{"compound": "wurtzite ZnTe", "space_group": "P63mc", "system": "Li on Zn's site", "method": "DD-RSH-CAM", "(0/−) thermodynamic transition level above the valence band edge [eV]": 0.09, "(0/−) thermodynamic transition level below the conduction band edge [eV]": 2.75, "experiment": "ZnTe (F-43m): defect level above the valence band = 60.5 meV (for Li, acceptor)"}
{"compound": "α-quartz SiO2", "space_group": "P3221", "system": "N on O's site next to P on Si's site", "method": "HSE06", "Eb (N_O^0 + P_Si^+ → (N_O-P_Si)^+, positive if bound) [eV]": 0.32, "Eb (N_O^- + P_Si^+ → (N_O-P_Si)^0, positive if bound) [eV]": 2.42}
{"compound": "(111) Heusler Ni2ZrAl surface", "system": "Ni termination above Al and, on the other side, Zr termination above Ni", "method": "r2SCAN", "surface energy γ̄ (mean of top and bottom surfaces) [J/m²]": 2.09, "average isotropic surface stress (positive = tensile) [N/m]": 4.6}
{"compound": "Ta2.625Ru0.375N5", "space_group": "Cmcm", "system": "random substitutional alloy", "method": "r2SCAN", "cell volume per atom [Å^3/atom]": 12.7}
{"compound": "(12-1) MnAl2Se2S2 surface", "space_group": "C2", "system": "MnAl2Se2S2 termination above MnAl2Se2S2, from the bulk band edges", "method": "r2SCAN", "CBM depth below vacuum [eV]": 3.91}
{"compound": "(011) Ba6As2PN surface", "space_group": "P21/c", "system": "a half-occupied layer of Ba termination above Ba", "method": "r2SCAN+rVV10", "work function [eV]": 2.77}
{"compound": "Cd3ZnSe4", "space_group": "P-43m", "system": "N on Se's site", "method": "r2SCAN+rVV10 with HSE06 band edges", "remark": "further charges may be stable", "no. of unpaired electrons for defect charge 0": 1, "no. of unpaired electrons for defect charge -1": 0.00}
{"compound": "MnBe2", "space_group": "P63/mmc", "system": "(10-11) surface, ending in half a plane of Mn over 2 Be and, on the other side, ending in half a plane of Mn over MnBe", "method": "r2SCAN", "surface energy γ̄ (mean of top and bottom surfaces) [J/m²]": 2.75, "average isotropic surface stress (positive = tensile) [N/m]": 0.5}
{"compound": "ruthenium monophosphide", "space_group": "Pnma", "system": "neutral phosphorus vacancy (V_P), P-rich", "method": "r2SCAN", "E_f [eV]": 2.38}
{"compound": "(100) CeOs4B4 surface", "space_group": "P42/n", "system": "a half-occupied layer of Ce termination above Os", "method": "r2SCAN", "shift of the outer Ce atoms toward the vacuum, relative to the slab midplane [Å]": -0.24}
{"compound": "La3Cr2N6", "space_group": "I4/mmm", "system": "(101) surface, ending in CrN over N", "method": "r2SCAN", "sphere-integrated magnetisation of the outermost chromium atoms [Bohr magnetons]": 0.48}
{"compound": "KInBr3", "space_group": "P-3", "system": "hydrogen interstitial (H_i)", "method": "r2SCAN+rVV10 with HSE06 band edges", "(+/0) thermodynamic transition level above the valence band edge [eV]": 2.19, "(+/0) thermodynamic transition level below the conduction band edge [eV]": 1.13, "(0/−) thermodynamic transition level above the valence band edge [eV]": 2.27, "(0/−) thermodynamic transition level below the conduction band edge [eV]": 1.06}